Simulation summary

compound, symmetry, system, measured, method, remark, result
Co4Fe, R-3m, -, -, DFT (PBEsol), -, E_f 0.0 eV/atom
In2Al2NP3, C2, on the lattice of Ga2Al2NP3, -, hybrid DFT (HSE06), -, computed smallest direct gap 1.319 eV
PdTeSe, P2_1/c, +1.6% uniaxial strain parallel to [010], -, DFT (r2SCAN), -, DOS near EF (about ±0.4 eV) 0.524 states/eV per atom
Li2RbCsI4, Imm2, -1% isotropic strain within the (100) plane, -, DSH, -, computed band gap Eg 6.2 eV
WC-type RuB, -, -2% isotropic strain within the (10-10) plane, -, WC, -, DOS near EF (about ±0.2 eV) 0.301 states/eV per atom; mean Fermi velocity ⟨vF⟩ 6.344 10⁵ m/s
GaAg2BSSe3, P1, +1% isotropic strain within the (001) plane, -, DFT (PBEsol), doubtful, static dielectric constant κ 12
Zn4In3MgCa2, C222, -, -, r2SCAN+rVV10, -, DOS near EF (about ±0.4 eV) 0.386 states/eV per atom
LaAgGa2Al, I-4m2, -, -, PET-OMat-S (machine-learned potential), -, Hill shear modulus 43.60 GPa; Young's modulus (Voigt–Reuss–Hill average) 109.3 GPa; C11 124.5 GPa; C12 37.17 GPa; C13 54.31 GPa; C33 127.9 GPa
Pd2Si, P4/nmm, -, -, PET-OMat-S (machine-learned potential), without LO-TO splitting, highest phonon wavenumber at q = 0 (without LO–TO splitting) 416 cm^-1
Au2PtLa, I4/mmm, -, -, DFT (LDA), -, volume per atom 20 Å3/atom
antifluorite Li2Te, Fm-3m, -, "a = 6.517 Å (antifluorite), density = 3.39 g/cm³ (fluorite, X-ray)", DFT (r2SCAN), -, cell parameter a 6.512 Å; crystal density 3.403 g cm⁻³; average nearest-neighbour interatomic distance 2.820 Å; mean bond length at the Te site for 8-fold coordination 2.820 Å
RbCs2Cl3, P-3m1, -, -, DFT (LDA), -, volume per atom 36 Å3/atom